Simulation summary

* Zn2GaNO2 (Cmc2_1, orthorhombic): r2SCAN+D4 formation energy per atom -1.34 eV atom⁻¹
* Hf2Nb2Ti3C7 (R-3m, rhombohedral): DFT (r2SCAN) formation energy per atom -0.96 eV atom⁻¹
* TiV2Sn (P4_2/mmc, tetragonal): PET-MAD-S 1.6 (machine-learned potential) formation energy per atom -0.16 eV atom⁻¹
* SnPb5S3Te2Se (Cm, monoclinic): PET-OMat-S (machine-learned potential) formation energy per atom -0.46 eV atom⁻¹
* Li5Sc3 (Cmmm, orthorhombic): DFT (r2SCAN) formation energy per atom 0.23 eV atom⁻¹
* Zr5C2N3 (I4/mmm): DFT (r2SCAN) formation energy per atom -1.62 eV atom⁻¹
* SrZn4Ge3 (P4/mmm): DFT (r2SCAN) formation energy per atom -0.24 eV atom⁻¹
* RhTeBr (P3m1, trigonal), nanosheet, 1-layer-thick film: DFT (r2SCAN) (remark: doubtful: it includes the strain energy of another functional's geometry) formation energy per atom -0.61 eV atom⁻¹
* Ti6C3O2 (C2/m, monoclinic): DFT (r2SCAN) formation energy per atom -1.73 eV atom⁻¹
* Mo2SSeTe2 (C2/m, monoclinic), nanosheet, 1-layer-thick film: rev-vdW-DF2 formation energy per atom -0.43 eV atom⁻¹
* Au8In2SnPbSb4 (Cmmm, orthorhombic): WC (remark: doubtful: it includes the strain energy of another functional's geometry) formation energy per atom 0.04 eV atom⁻¹
* La3IrSn3Ge2 (P-62m, hexagonal): BLYP (remark: doubtful: it includes the strain energy of another functional's geometry) formation energy per atom -0.55 eV atom⁻¹
* HfZrPd12In2 (I4/mmm, tetragonal): DFT (r2SCAN) formation energy per atom -0.72 eV atom⁻¹
* TiV3 (P4/nmm): PET-MAD-S 1.6 (machine-learned potential) formation energy per atom 0.03 eV atom⁻¹
* BaSr3Sn2Te6 (P1, triclinic): DFT (r2SCAN) formation energy per atom -1.42 eV atom⁻¹
* Sr3La4O9 (R3, rhombohedral): WC (remark: doubtful: it includes the strain energy of another functional's geometry) formation energy per atom -3.23 eV atom⁻¹
* MgPt4Ni4 (I4/mmm, tetragonal): DFT (LDA) (remark: doubtful: it includes the strain energy of another functional's geometry) formation energy per atom -0.18 eV atom⁻¹
* SnPtO4 (C2/m): r2SCAN+rVV10 (remark: doubtful: it includes the strain energy of another functional's geometry) formation energy per atom -1.19 eV atom⁻¹
* Cd4Zr3ScBi4 (I-42m, tetragonal): BEEF-vdW formation energy per atom -0.24 eV atom⁻¹
* Ba4Ti4P7N (I-42m, tetragonal): DFT (r2SCAN) formation energy per atom -1.25 eV atom⁻¹
* CoPtO3 (Cmmm, orthorhombic): DFT-PBEsol formation energy per atom -0.72 eV atom⁻¹
* ZrPd5In4 (P4/mmm, tetragonal): hybrid DFT (HSE06) (remark: doubtful: it includes the strain energy of another functional's geometry) formation energy per atom -0.73 eV atom⁻¹
* CaCu3Si3GeO12 (R-3, rhombohedral): hybrid DFT (HSE06) formation energy per atom -1.98 eV atom⁻¹
* KNaNb2O6 (P4/mmm, tetragonal): DFT (r2SCAN) formation energy per atom -2.79 eV atom⁻¹